DFT results

r2SCAN meta-GGA run on As2GaIn7P6 in No. 156, Pb_In defect (site 7 of 7), substituted fraction x = 1/21 finished: length of lattice vector a = 4.181 Å, unit-cell edge length c = 27.45 Å, average distance from the dopant site to its 4 nearest neighbors = 2.686 Å, volumetric strain based on volume per atom = 0.978 %
DFT (PBEsol) run on CTeY3 in No. 63, Gd_Y defect (14-fold site), substituted fraction x = 1/18 finished: length of lattice vector a = 3.809 Å, b-axis lattice constant = 12.31 Å, unit-cell edge length c = 9.632 Å, average distance from the dopant site to its 2 nearest neighbors = 2.486 Å, volumetric strain based on volume per atom = 0.047 %
r2SCAN meta-GGA run on Ba2LaO6Ru in No. 2, F_O defect (site 3 of 3), substituted fraction x = 1/24 (remark: not the ground state) finished: length of lattice vector a = 6.033 Å, b-axis lattice constant = 6.022 Å, unit-cell edge length c = 6.088 Å, d_avg (doped site to nearest atom) = 2.135 Å, volumetric strain based on volume per atom = 0.368 %
HSE06 hybrid DFT run on indium tantalate in No. 12 finished: length of lattice vector a = 13.25 Å, b-axis lattice constant = 3.880 Å, unit-cell edge length c = 6.940 Å
DFT (PBEsol) run on CaLaS2, (110) film, roughly 12 Å in thickness, corresponding to a {100} face of the cubic parent finished: length of lattice vector a = 5.728 Å, b-axis lattice constant = 5.745 Å, mean NN distance = 2.788 Å, z_max − z_min of the atomic positions = 8.811 Å
DFT (PBEsol) run on BaK4O12U3 in No. 229, F_O defect (next to 2 U), substituted fraction x = 1/24 finished: length of lattice vector a = 8.824 Å, average distance from the dopant site to its 2 nearest neighbors = 2.317 Å, volumetric strain based on volume per atom = 1.347 %
DFT (PBEsol) run on CoInIrSc in No. 216 finished: length of lattice vector a = 6.274 Å
r2SCAN meta-GGA run on CrPd4 in I4/m (remark: not the ground state) finished: length of lattice vector a = 6.156 Å, unit-cell edge length c = 3.914 Å, calculated density = 10.69 g/cc, mean NN distance = 2.740 Å, closest atom–atom distance = 2.737 Å
r2SCAN meta-GGA run on RhPt in P4/nmm finished: length of lattice vector a = 2.729 Å, unit-cell edge length c = 7.793 Å, calculated density = 17.05 g/cc, mean NN distance = 2.686 Å, closest atom–atom distance = 2.642 Å
r2SCAN meta-GGA run on In2Ga2P3As in Amm2, Al substituting for In, 1 in 8 finished: length of lattice vector a = 4.029 Å, b-axis lattice constant = 8.033 Å, unit-cell edge length c = 11.46 Å, average distance from the dopant site to its 4 nearest neighbors = 2.405 Å, volumetric strain based on volume per atom = -1.434 %
r2SCAN meta-GGA run on N3Nb2Ta in No. 164 finished: length of lattice vector a = 2.963 Å, unit-cell edge length c = 16.79 Å
r2SCAN meta-GGA run on NiAs-type CuSn in No. 194, Pd_Sn defect, substituted fraction x = 1/16 finished: length of lattice vector a = 4.112 Å, unit-cell edge length c = 5.007 Å, average distance from the dopant site to its 6 nearest neighbors = 2.668 Å, volumetric strain based on volume per atom = -1.327 %